According to r²SCAN, C at the Σ13 (320)[001] symmetric tilt grain boundary in fcc Cu (one solute atom per 0.69 nm²) (remark: only its sign was checked against measurements) has a solute-induced change in the work of separation per solute atom in the Rice-Wang model, solute staying where cleavage leaves it (negative = embrittling) of -0.01 eV and a segregation-induced change in ideal work of fracture per unit area, solute staying at its as-cleaved site of 0.00 J/m^2.
According to r²SCAN, an O atom (bonded to 2 In and 2 Ga; 2.58 Å from the defect) at interstitial H (charge -1; as a hydroxyl; nearest metals Ga at 2.4 Å, In at 2.4 Å, Ga at 2.4 Å, In at 2.7 Å and Ga at 2.7 Å) in amorphous In-Ga mixed oxide with a molar In-to-Ga ratio of 2:1 (remark: such values missed their lab check; a learned potential made the glass; the structure isn't a minimum in HSE06; metals trap two of the electrons, and in HSE06 such forms are almost never as stable as charge +1) has a ¹⁷O C_Q of -3.34 MHz and a quadrupolar asymmetry of 0.79.
According to HSE, the Fe_{Hf} defect in monoclinic HfO2 (space group P21/c) (charge +1, spin 5/2, about C1 symmetry, nucleus: O with 1 Fe at 2.21 Å and 2 Hf at 2.21 to 2.25 Å, 2.21 Å from the atom with the most spin) has an isotropic ¹⁷O hyperfine constant A_iso of -18.5 MHz, an anisotropic ¹⁷O hyperfine coupling constant b (A∥ = a + 2b) of -24.3 MHz, an oxygen-17 quadrupole coupling constant (QCC) of -14.5 MHz, a η_EFG of 0.19, a net spin within the atom's Voronoi cell of 0.943 electrons and a Ns↑ − Ns↓ in the atom's PAW sphere of 0.018 electrons.
According to HSE06-D3(BJ)//r²SCAN+rVV10, the etch step COF2(g) → COF (on 1 Mg and 1 O) + F (on 2 Mg) (COF2 breaking its C-F bond) on clean MgO(100) surface (1.41 nm² cell) (remark: the saddle covers only a later part of the step; the saddle may be that of another motion) has a calculated energy gap Eg of the thin slab with its surface states at the transition state of 4.77 eV.
According to r²SCAN ΔSCF on r²SCAN+rVV10 geometries, an F atom (bonded to Ge; accepting an H bond from O; one of 3 alike) of intact adsorbed GeF4 on α-cristobalite SiO2(101) surface with 4.9 single silanol groups per nm² (coverage 0.61 per nm²) (remark: its lab check passed, but had no case like this; at best metastable, as a reacted form is lower) has a F 1s BE (vs. E_vac of the adsorbate-free surface, one-point calibration to experiment) of 692.15 eV.
At the PBE0-D3(BJ) on r²SCAN+rVV10 geometries level, the reaction Al-O + H2O → Al-OH + H-O of one molecule with one Al-O bond in a-MgAl2O4 (at one 1.83 Å bond picked for a low transition state, with the attacked Al bonded to 4 O, and the leaving O to 3 Al at angles of 112° and 131° to the bond) (remark: barely checked against measurements; a learned potential made the glass; other bonds change too; probably about 0.2 eV too low, to judge by coupled cluster on molecules; the search is unsure in glasses with a metal; includes a lasting rearrangement of the glass) shows a reaction barrier measured from the free molecule and the empty glass of -0.07 eV.
According to HSE06 on r²SCAN geometries, an Cs atom dissolved interstitially in amorphous Si3N4 (charge +1, Fermi level at mid-gap, mean over cells' lowest sites) (remark: not checked against measurements; a learned potential made the glass; the guest binds to a flaw of the glass in some cells; the glass settled further in some cells) has a solution energy relative to a free Cs atom of 0.48 eV.
At the HISS level, an O vacancy near the interface of amorphous HfO2 on amorphous InGaZnO4 (3.7 Å into the amorphous HfO2 from interface 1, at a site bonded to 4 Hf, Fermi level at the VBM of amorphous InGaZnO4, against O2 molecules) (remark: one site in one model; a lower structure may be missing; not checked against measurements) shows a ΔEf, charge state +2 of -4.39 eV.
According to detailed balance with unit sticking on RPBE//rev-vdW-DF2, Zn adatom on Co(0001) (remark: the same calculation in rev-vdW-DF2 missed its lab check on binding energies) has a log10 k_des (s⁻¹) at 200 °C of 3.9, a log10 k_des (s⁻¹) at 300 °C of 5.6 and a log10 k_des (s⁻¹) at 400 °C of 6.8.
According to binary-encounter-Bethe (BEB) theory on Hartree-Fock orbitals with an ωB97M-V threshold, gaseous Mo(NtBu)2(NH2) (name: amidobis(tert-butylimido)molybdenum) (remark: not checked against measurements; Hartree-Fock's electronic state may differ from DFT's) has an electron-impact ionisation rate coefficient for Maxwellian electrons at kT = 2 eV of 8.6e-16 m³/s, an electron-impact ionisation rate coefficient for Maxwellian electrons at kT = 3 eV of 6.1e-15 m³/s, an electron-impact ionisation rate coefficient for Maxwellian electrons at kT = 5 eV of 3.9e-14 m³/s and an electron-impact ionisation rate coefficient for Maxwellian electrons at kT = 10 eV of 2.1e-13 m³/s.
At the transition-state theory on optB88-vdW//r²SCAN+rVV10 level, RuO4 adsorbed on a full inhibitor layer of HCOOH (bound by HCOOH → CHO2* + ½ H2; 7.6 per nm²), less one molecule per cell, on bare Ru(0001) (1.57 nm² cell) (remark: not checked against measurements; the inhibitors move aside, over an unknown barrier; with estimated vibrations) shows an Arrhenius activation energy of molecular desorption at 250 °C of 2.22 eV, a log10 of the first-order rate constant for molecular desorption in s⁻¹ at 150 °C of -8.7, a log10 of the first-order rate constant for molecular desorption in s⁻¹ at 250 °C of -3.6 and a log10 of the first-order rate constant for molecular desorption in s⁻¹ at 350 °C of -0.2.
According to r²SCAN, Co substituting for Al at the (111) coherent twin boundary in ScAl3 (space group Pm-3m) (remark: not checked against measurements) has an E_seg at the site nearest the fault plane, negative for binding of -0.148 eV and a change in fault energy per 1% of sites, estimated for a dilute random solid solution of -0.6 mJ/m².
At the r²SCAN+rVV10 level, the removal of one surface atom as LaF3(g) on reconstructed hydroxylated hexagonal La2O3(0001) with OH groups after adsorption of 3.3 HF/nm² (1.20 nm² cell) (remark: not checked against measurements; a rebuilt layer, which a real surface needn't reach; an upper bound) shows an energy of removal at the most favourable site found, using surface ligands where any are needed of 6.55 eV.
According to ωB97M-V//ωB97X-D3(BJ), the gas-phase addition of HCHO to MoO2I2 to form Mo(HCOO)(OH)I2 (remark: not checked against measurements) has an enthalpy of the singlet transition state for step 1 of 2 relative to the separated reactants at 298 K of 77.1 kJ mol⁻¹.
According to ωB97M-V//ωB97X-D3(BJ), the gas-phase dissociation AsMe⁺ → As⁺ + CH3 (remark: not checked against measurements; an atom's spin-orbit lowering may be too small) has a ΔE of dissociation at 0 K of 3.55 eV.
At the ωB97M-V//ωB97X-D3(BJ) level, the gas-phase dissociation As(vinyl)2⁻ → As(vinyl) + C2H3⁻ (remark: not checked against measurements) shows a ΔE of dissociation at 0 K of 3.64 eV.
At the r²SCAN level, an interstitial O2 molecule in amorphous In-Zn oxide (In:Zn = 1:1) (at a site beside a void where it rests at charge 0 as a triplet O2 molecule, with O bonded to Zn at 2.39 Å, and O bonded to Zn at 2.46 Å, Fermi level at the conduction band minimum, against O2 gas) (remark: a learned potential made the glass; not checked against measurements, and a related check on crystals missed; without dispersion; one site in one model) shows a ΔEf (charge 0) of 0.86 eV and a ΔEf (charge -1) of 0.55 eV.
At the scalar-relativistic PBE0 level, a single gas-phase pair of neutral Ca and Ba atoms (lowest electronic state found, classical scattering by the repulsive part of the potential, by centre-of-mass energy) (remark: not checked against measurements; the basis may hold a barely bound electron too tightly) shows a transport cross section at 1000 eV of 1.48 Å² and a transport cross section at 3000 eV of 0.739 Å².
According to TASK on r²SCAN geometries, F-43m SiGe containing 7.3×10²⁰ cm⁻³ of Sb_Si defects (3.12% of Si sites) (ordered alloy, periodic array of neutral dopants, at the undoped r2SCAN lattice, no spin-orbit coupling) (remark: not checked against measurements) has a height of the Fermi level above the conduction band bottom in the undoped crystal with the same free-electron density and a uniform neutralising background of 0.239 eV.
According to ωB97X-D3(BJ), the gas-phase oxidative addition CoCp(CO) + CH4 → CoH(CH3)Cp(CO) has a Hirshfeld charge q_Co in reactant 1 of 0.15 e, a C–H bond length (reacting bond, second reactant) of 1.10 Å, a MBO of the reacting C–H bond in reactant 2 of 1.00 and a carbon partial charge in reactant 2 (Hirshfeld scheme) of -0.17 e.
At the RPBE ΔSCF on r²SCAN+rVV10 geometries level, a C atom (bonded to H and 2 C, and to Ni of the surface) of intact adsorbed hexafluoroacetylacetone (enol) on bare (010) surface of NiSi (space group Pnma, b < a and b < c) (coverage 0.89 per nm²) (remark: not checked against measurements; the thin slab distorts; the surface is metastable, as it has a lower form) shows a core-level C 1s binding-energy shift (relative to C bonded to H and 2 C in gaseous Hhfac, after adding the adsorbate-free surface's work function) of -2.37 eV.
At the HSE06 ΔSCF on r²SCAN geometries level, a Ga atom (neighbours O at 1.86, 1.89, 1.89 and 1.92 Å; H at 1.80 Å; nearest metal Zn at 2.97 Å; 1.8 Å from the defect) at interstitial H (charge -1; as H on metal; nearest metals Ga at 1.8 Å, Zn at 1.8 Å, Zn at 2.0 Å, Ga at 2.7 Å and In at 3.5 Å) in a-InGaZnO4 model prepared by cooling at 270 K/ps (remark: not checked against measurements; a learned potential made the glass; usually not the lowest form at this charge; without the cell's charged background, about 0.2 eV higher per unit of positive charge) shows a Ga 2p BE shift vs. mean Ga BE of the defect-free film of -0.33 eV.
According to CCSD(T)//ωB97X-D3(BJ), the formation of the loosely bound complex CHF2CH2⁻ and a free H atom by DEA to CH3CHF2 in the gas phase (parent molecule: 1,1-difluoroethane) (remark: not checked against measurements) has a minimum energy thermochemically required for the reaction at 0 K of 2.51 eV.
At the ωB97X-D3(BJ) level, gaseous AlI2⁺ (singlet, cation of: aluminium diiodide) shows a harmonic vibrational frequency of mode 1 of 4 (ascending order) of 101 cm-1, a harmonic vibrational frequency of mode 2 of 4 (ascending order) of 103 cm-1, a harmonic vibrational frequency of mode 3 of 4 (ascending order) of 191 cm-1 and a harmonic vibrational frequency of mode 4 of 4 (ascending order) of 610 cm-1.
According to RPBE//rev-vdW-DF2, AlH2* dissociation to AlH* + H* at the (110) surface of tungsten (remark: this method puts whole depositions too far uphill) has a ΔrE for separately adsorbed species of -0.06 eV.
According to rev-vdW-DF2, decomposition of adsorbed CH3NH2 to adsorbed CH3 and adsorbed NH2 on Co/Si-terminated CoSi2(110) (remark: this method missed its lab check) has an activation energy from the adsorbed reactant of 1.93 eV and a transition-state energy relative to the gas-phase reactant of 0.72 eV.
At the transition-state theory on rev-vdW-DF2//r²SCAN+rVV10 level, bis(ethylcyclopentadienyl)ruthenium adsorbed on a full inhibitor layer of dichlorodimethylsilane (bound by SiMe2Cl2 → SiC2H6Cl* + Cl*; 1.7 per nm²), less one molecule per cell, on clean TiN(100) (1.78 nm² cell) (remark: not checked against measurements; with estimated vibrations) shows an Arrhenius activation energy of molecular desorption at 250 °C of 1.09 eV, a log10 of the first-order rate constant for molecular desorption in s⁻¹ at 150 °C of 5.3, a log10 of the first-order rate constant for molecular desorption in s⁻¹ at 250 °C of 7.8 and a log10 of the first-order rate constant for molecular desorption in s⁻¹ at 350 °C of 9.4.
At the PBE0-D3(BJ)//ωB97X-D3(BJ) level, the dissociative (e,2e) ionization of gas-phase C2H5Br to CH3⁺ and neutral CH2Br (parent molecule: bromoethane) shows a minimum energy thermochemically required for the reaction at 0 K of 13.72 eV.
According to ωB97X-D3(BJ), gaseous GeHBr2⁺ (singlet, cation of: dibromogermyl radical) has a harmonic vibrational frequency of mode 1 of 6 (ascending order) of 107 cm-1, a harmonic vibrational frequency of mode 2 of 6 (ascending order) of 343 cm-1, a harmonic vibrational frequency of mode 3 of 6 (ascending order) of 424 cm-1, a harmonic vibrational frequency of mode 4 of 6 (ascending order) of 454 cm-1, a harmonic vibrational frequency of mode 5 of 6 (ascending order) of 695 cm-1 and a harmonic vibrational frequency of mode 6 of 6 (ascending order) of 2261 cm-1.
At the GGA-PBEsol level, AlN (wurtzite), Ca content 8.33% and Ti content 8.33% of cation sites ((0001) film at -3% biaxial strain, one quasi-random Al40Ca4Ti4N48 cell, single domain) (remark: not checked against measurements) shows a C11 of 351 GPa, a C12 of 167 GPa, a C13 of 122 GPa, a C33 of 346 GPa and a C44 of 78 GPa.
At the r²SCAN+rVV10 level, a free-standing (101) film of 8 cation layers cut from polar orthorhombic (Pca21) ZrO2 (polar axis c, with 3 × (O replaced by NH) on each face per 37 Å² cell, faces named by its polarization as cut) (remark: not checked against measurements; the film left that phase as it relaxed, and what it became depends on the search) shows a ⟨q_Bader⟩ of cations in cation layer 7 (numbered from the surface that P points to) of 2.60 e and a ⟨q_Bader⟩ of cations in cation layer 8 (numbered from the surface that P points to) of 2.54 e.
At the r²SCAN+rVV10 level, ZrO2 (polar orthorhombic Pca2₁) doped with Ca on 3.12% of the cation sublattice and charge-balanced by vacancies on 1.56% of O sites ((111) film at +1% biaxial strain, one quasi-random Zr31CaO63 cell, uniform polarization reversal with the polar and spacer layers swapping roles) (remark: not checked against measurements) shows a ferroelectric switching barrier of 36.4 meV per formula unit, a ΔE between final and initial polarization states, E_final − E_initial, with dopants kept on their original sites of 14.7 meV per formula unit, a Ps along c (ΔP/2) of 47.0 μC/cm² and a spontaneous polarization Ps perpendicular to the film plane of 27.1 μC/cm².